First-principles data

1. CoPtGe₂ (space group P2₁/m), Au incorporated on the Co sublattice, on 1 of 8 sublattice sites: HISS density of states within about 0.4 eV of the Fermi level 0.146 states/eV per atom